Simulation summary

We ran LAK on r²SCAN geometries on an O atom (bonded to 1 In, 2 Ga and 1 Zn; 3.96 Å from the defect) at interstitial H (charge -1; as H on metal; nearest metals Ga at 1.6 Å, Ga at 2.1 Å, Zn at 3.3 Å, In at 3.3 Å and Ga at 3.3 Å) in glassy InGaZnO4 (remark: such values missed their lab check; a learned potential made the glass; usually not the lowest form at this charge) and found that its ¹⁷O C_Q is -3.27 MHz.

When Re cluster with 4 atoms on W(110) (no chemical reaction with the support) is calculated with DFT (PBEsol) (remark: the same calculation in r2SCAN+rVV10 missed its lab check), the energy of the heaped or upright form less the flat-lying form is 2.43 eV.

We ran DFT (r2SCAN) on interstitial oxygen in amorphous indium gallium zinc oxide (In:Ga:Zn = 2:3:1) (Fermi level at the CBM, chemical potential set by ½O2, site forming a peroxide-type O–O dimer in the 0 charge state, with In neighbors at 2.11 and 2.17 Å from one atom and 2.12 and 2.12 Å from the other) (remark: a learned potential made the glass; not checked against measurements, and a related check on crystals missed; a single hole may be bound too weakly; one site in one model; a lower form of another sort isn't counted) and found that its E_f (q = -1) is 0.09 eV.

We ran hybrid DFT (HSE06) on a C vacancy near the interface of SiO2 on the polar faces of 4H-SiC (3.8 Å into the 4H-SiC from interface 1, the Si face, (0001), of 4H-SiC against SiO2, at a site bonded to 4 Si) (remark: one site in one model) and found that its net spin moment of the cell at charge +2 is 0.00 μB and its minimum Si–Si distance across the vacancy (q = +2) is 3.27 Å.

We ran RPBE on r²SCAN+rVV10 geometries on a zero-bias junction of w-ZnO(0001) with O-terminated RuO2(101) on both sides (8 cation planes thick, rutile RuO2 strained to fit the film, abrupt single-domain model) (remark: not checked against measurements; carriers spilled into the film in r2SCAN+rVV10, so barriers and fields reflect a pinned band edge, not the interface) and found that its out-of-plane internal field E_int in the film (positive if parallel to the polarization) is -6.3 MV/cm.

We ran r²SCAN+rVV10 on the etch step (*Si)2(*SiBr)SiBr + Br(g) → (*Si)2SiBr2 + *SiBr• (Br• breaking the Si-Si dimer bond) on dimer-reconstructed Si(100)-(2×1) surface with each dimer atom capped by one Br (1.18 nm^2 surface supercell) (remark: without the halogen atom's spin-orbit coupling) and found that its zero-point energy contribution to the adsorption energy prior to reaction is 0.01 eV.

We ran RPBE//rev-vdW-DF2 on the H-transfer step from adsorbed C2H5 to the Ir(211) surface, C2H5* → C2H4* + H* and found that its barrier height from the adsorbed reactant to the transition state is 0.37 eV.

When the gas-phase dissociative electron attachment e⁻ + GaH2Et → GaH2 + C2H5⁻ is calculated with ωB97M-V//ωB97X-D3(BJ) (remark: not checked against measurements), the thermochemical threshold at 0 K is 3.24 eV.

We ran HSE06 on r²SCAN geometries on an In atom (bonded to 6 O; 3.84 Å from the defect) at interstitial H (charge -1; as H on metal; nearest metals Zn at 1.6 Å, In at 2.1 Å, In at 2.9 Å, In at 3.0 Å and In at 3.1 Å) in amorphous 4:2:3 indium-gallium-zinc oxide (remark: such values missed their lab check, which had only other elements; a learned potential made the glass; usually not the lowest form at this charge) and found that its ¹¹⁵In NMR quadrupolar coupling parameter C_Q is -187 MHz.

We ran HSE06-D3(BJ)//r²SCAN+rVV10 on the etch step (*Ge)(*GeH)(*Si)SiH + HF(g) + H2O(g) → (*Ge)(*GeH)(*Si)SiF + H2(g) + H2O(g) (HF replacing H, with H2O as the proton's relay) on Si0.5Ge0.5(100)-(2×1), with one H on each dimer atom (1.22 nm² cell, Si site starting with bonds of 1.49 Å to H, 2.36 Å to another Si, and 2.40 and 2.45 Å to Ge) (remark: not checked against measurements; one random arrangement of the alloy) and found that its total co-adsorption energy of the two molecules in the initial state, negative for binding is -0.68 eV, its E_rxn, isolated reactants to isolated products is -0.86 eV, its energy of the adsorbed product state with respect to the separated reactants is -1.23 eV and its energy change on desorption of both gaseous products is 0.37 eV.

When CHCHCHCHCC* → CCHCHCHCC* + H* on the Si-terminated tetragonal WSi2(112) surface is calculated with optB88-vdW//rev-vdW-DF2 (remark: not checked against measurements; the surface itself rearranges), the ΔE_rxn (species adsorbed separately) is 0.03 eV.

We ran HSE06-D3(BJ)//r²SCAN+rVV10 on the reaction SiH2I2(g) → SiH2I* + I* (dissociative adsorption) at two bonded surface atoms (bare Ge and bare Ge) on H-covered Ge(110) surface, apart from the reacting sites (periodic surface cell, 1.36 nm²) (remark: r2SCAN+rVV10 missed its lab check on barriers) and found that its activation barrier relative to the adsorbed state is 0.14 eV, its ΔE_TS with reactants at infinite separation as reference is -0.66 eV, its ΔE‡_rev is 1.79 eV and its energetic span of the reaction path (largest rise from any state to a later one) is 0.14 eV.

We ran rev-vdW-DF2 on the reaction HCl* → Cl* + H* on Mo(110) precovered with 10.7 O per nm² (1.12 nm² cell) (remark: the layer has a lower arrangement that the search missed; the saddle is mainly another motion than the bond's breaking) and found that its Cl-H bond length in the transition state (breaking bond) is 1.35 Å, its imaginary frequency of the transition state (magnitude, rigid slab) is 350 cm⁻¹, its net charge on the adsorbate at the saddle point (Bader partitioning) is -0.02 e and its ZPE correction to E_a,fwd is -0.05 eV.

When the first transition state in the aqueous cleavage of the Si-O bond of Si(OH)2-O in the ring Si(OH)2O(Si(OH)2O) (a cluster model of strained SiO2) by OH⁻ (3 further explicit waters, etchant at 1 mol/L, associative path; at this point: Si-O forms and 2 H transfers) is calculated with B3LYP-D4/C-PCM, the Si–O_LG distance (LG: leaving group) is 1.795 Å, the abs(ν_imag) is 861 cm⁻¹, the bond-forming Si–O distance is 1.975 Å and the angle between the forming bond and the leaving-group bond is 169 degrees.

We ran hybrid DFT (HSE06) on F on O's site next to N on O's site in monoclinic HfO2 (P21/c) (charge +1, spin 1/2, on the O site with 3 Hf at a mean 2.08 Å and the O site with 3 Hf at a mean 2.08 Å, about C1 symmetry, nucleus: Hf with 6 O at 2.03 to 2.24 Å and 1 N at 2.18 Å, 2.18 Å from the atom with the most spin) (remark: this charge is never the stable one; the isotropic part lacks core polarization) and found that its isotropic hyperfine coupling constant of ¹⁷⁷Hf is -19.3 MHz and its axial part (A∥ − A_iso)/2 of the ¹⁷⁷Hf hyperfine tensor is -0.55 MHz.

We ran LAK with a full core hole on r²SCAN geometries on an O atom (neighbours In at 2.07 Å (which has 5 O), In at 2.15 Å (6 O), In at 2.17 Å (5 O)) in amorphous 2:1:1 indium-gallium-zinc oxide (quenched structure 2, no defects, broadening of 1 eV, energy axis shifted so the ZnO peak matches experiment) (remark: such values missed their lab check; a learned potential made the glass) and found that its O K-edge absorption threshold (taken at a cross-section of 0.25 Mb) is 531.16 eV, its center of mass of the O K-edge XAS spectrum between 528 and 548 eV is 538.12 eV, its location of the 1st of 3 maxima in the O K-edge absorption cross-section is 533.2 eV, its O K-edge absorption peak energy (2nd of 3 peaks) is 538.2 eV and its energy of the 3rd of 3 absorption maxima at the oxygen K edge is 543.6 eV.

When orthorhombic antipolar ZrO2 (space group No. 61, Pbca) containing silicon on 6.25% of its cation sites (lattice-matched to the polar phase's (001) plane under +3% biaxial strain, own minimum-energy orientation, cation disorder from a single Zr30Si2O64 SQS) is calculated with r²SCAN+rVV10, the average QTAIM atomic charge of Si is 3.27 e, the average QTAIM atomic charge of Zr is 2.69 e and the average QTAIM atomic charge of O is -1.36 e.

We ran ωB97M(2)//PBE0-D3(BJ) on the gas-phase reaction Cu(dmap)2 + HF → CuF(dmap) + Hdmap (dmap: 1-dimethylamino-2-propoxo) (remark: not checked against measurements; the saddle lies below the separated products; the reactants first form a complex; the barrier from the reactants' complex may be much higher) and found that its H_TS − ΣH(separated reactants) at 298 K, one step is -52.4 kJ mol⁻¹.

When the H-transfer step from adsorbed CHNH to the Cu(111) surface, CHNH* → CNH* + H* is calculated with optB88-vdW//rev-vdW-DF2 (remark: not checked against measurements), the ΔE_rxn (species adsorbed separately) is 0.17 eV.

We ran ωB97M-V without VV10//ωB97X-D3(BJ) on gaseous BEt3 (name: triethylborane) and found that its net dipole moment is 0.01 D.

We ran r²SCAN-D4/SMD//B3LYP-D4 on the aqueous cleavage of the Si-C bond of Si(OH)3-CH2SiH3 (a cluster model of SiC or SiCO) by water (helped by ethylenediamine) (3 further explicit waters, etchant at 1 mol/L, associative path) (remark: this method missed its lab check; the change with temperature is unreliable) and found that its log10 of the per-bond transition state theory rate in s⁻¹ at 80 °C in 1 M etchant is -4.6.

We ran r²SCAN+rVV10 on one N2 molecule in porous organosilicate glass (SiCOH) with two methyl groups to three Si (modelled as Si27C18O45H54) (at one cell's bottleneck, centred 2.7 Å from the nearest atom of the undisturbed glass, closest contact N to H 2.87 Å, at the transition state) (remark: the glass is a bond-switching model; the top is approximate, as no saddle converged) and found that its net molecular charge (Bader) is -0.01 e, its bond distance within the molecule is 1.112 Å, its largest single-atom displacement of the glass network is 0.16 Å and its E_strain (glass) is 0.00 eV.

When a Cl atom (bonded to Si, and to Ni of the surface; one of 2 alike) of intact adsorbed SiHCl3 on bare NiSi(010), in the setting Pnma, whose b is the shortest axis (coverage 0.89 per nm²) is calculated with r²SCAN+rVV10 (remark: the thin slab distorts; the surface is metastable, as it has a lower form; at best metastable, as a reacted form is lower), the Cl–Si bond length is 2.30 Å, the Cl–Ni bond length to the surface is 2.33 Å and the z coordinate relative to the highest non-hydrogen atom of the slab without adsorbate is 2.2 Å.

When SiCl4 adsorbed on GaAs(100)-(2×2), ending in As-S pairs (coverage 0.78 × 10¹⁴ cm⁻², molecular state) is calculated with ωB97M-V//r²SCAN+rVV10 (remark: not checked against measurements), the E_ads (negative for stable adsorption) is -0.63 eV.